Simulation summary

* CuTa$_{4}$Si (#97): r2SCAN meta-GGA principal EFG component V$_{zz}$ at the Ta site -12.7 ×10²¹ V/m², EFG asymmetry parameter η at the Ta site 0.04, size of the Ta NMR quadrupolar coupling C$_{Q}$ 976 MHz, highest ν$_{NQR}$(Ta) 209 MHz, principal EFG component V$_{zz}$ at the Cu site 3.09 ×10²¹ V/m², EFG asymmetry parameter η at the Cu site 0.00
* Y3Zn3Al (C2/m): r2SCAN meta-GGA principal EFG component V$_{zz}$ at the Al site 1.55 ×10²¹ V/m², EFG asymmetry parameter η at the Al site 0.65, size of the Al NMR quadrupolar coupling C$_{Q}$ 5.51 MHz, highest ν$_{NQR}$(Al) 1.55 MHz
* PdC6N2H18Cl2 (C2/m): r2SCAN+rVV10 principal EFG component V$_{zz}$ at the N site -3.82 ×10²¹ V/m², EFG asymmetry parameter η at the N site 0.65, size of the N NMR quadrupolar coupling C$_{Q}$ 1.89 MHz, highest ν$_{NQR}$(N) 1.72 MHz, principal EFG component V$_{zz}$ at the Cl site 15.4 ×10²¹ V/m², EFG asymmetry parameter η at the Cl site 0.22
* YMg11Ag (C2/m): r2SCAN meta-GGA principal EFG component V$_{zz}$ at the Y site -0.89 ×10²¹ V/m², EFG asymmetry parameter η at the Y site 0.82, principal EFG component V$_{zz}$ at the Ag site -2.06 ×10²¹ V/m², EFG asymmetry parameter η at the Ag site 0.65